With r2SCAN, we obtain for TiSi2 in P6222 (C40 structure, in tension along [2-1-10], other stresses relaxed) a small-strain Young's modulus of 325 GPa. With PBEsol, we obtain for cubic trinickel aluminide in Pm-3m, cubic (L1_2 structure, uniaxial tension along [100], all other stress components relaxed) a small-strain Young's modulus of 145 GPa. Calculations on BeO in P63mc (wurtzite structure, in tension along [2-1-10], other stresses relaxed) with r2SCAN yield a small-strain Young's modulus of 413 GPa. With r2SCAN, we obtain for tetragonal Ru2Al3 in I4/mmm, tetragonal (Os2Al3 prototype, [110] tensile loading, all other stresses zero) a small-strain Young's modulus of 322 GPa.